First-principles data

1. Y5PtGa2 (I4/mcm): DFT-r2SCAN reflectivity at 450 nm 41 %, reflectivity at 550 nm 54 %, reflectivity at 633 nm 58 %, reflectivity at 650 nm 59 %